DFT results

According to PBEsol, a Ta substitutional on In in InTe-II (1 out of 16) has a near-Fermi-level density of states (DOS, window half-width ≈ 0.4 eV) of 0.429 states/eV per atom. According to DSH, a neutral H vacancy in Cs3CoH6 [No. 225] (cell size N_atoms = 30) has a theoretical widest gap in the density of states around EF of 4.015 eV, a theoretical energy gap between occupied and unoccupied states of 4.015 eV, a total spin magnetic moment of the cell of 1 μ_B and a largest on-site spin moment of 1.018 μ_B. At the r2SCAN+rVV10 level, PtPdCu6 [P4/mmm] shows a near-Fermi-level density of states (DOS, window half-width ≈ 0.4 eV) of 0.394 states/eV per atom. According to r2SCAN, a Bi substitutional on Sb (next to 2 B and 2 Ga) in Ga4BAs3Sb2 [No. 8] (1 out of 10) has an a-axis lattice constant of 13.33 Å, a lattice constant b of 4.012 Å, a c of 9.834 Å, an average of the 4 shortest interatomic distances from the doping site of 2.587 Å and a relative variation of the volume per atom of 0.480 %. At the r2SCAN+D3(BJ)-ATM level, Sc6Sb5Se [C2/m] shows a near-Fermi-level density of states (DOS, window half-width ≈ 0.4 eV) of 0.257 states/eV per atom. According to rVV10, In substituting for Cd in PbCdI4 [C2/m] (1 in 6) (remark: doubtful) has a total spin magnetic moment of the cell of 0.498 μ_B and a largest on-site spin moment of 0.146 μ_B. At the BEEF-vdW level, the (001) surface of Au8Sn [I4/mmm] (8.2 Å film) (remark: doubtful: it includes the strain energy of another functional's geometry) shows a surface energy γ of 0.72 J/m². At the HSE06 level, a (001)-oriented surface of EuSnF7 [No. 4] (8.1 Å thick) shows a largest on-site spin moment of 5.856 μ_B.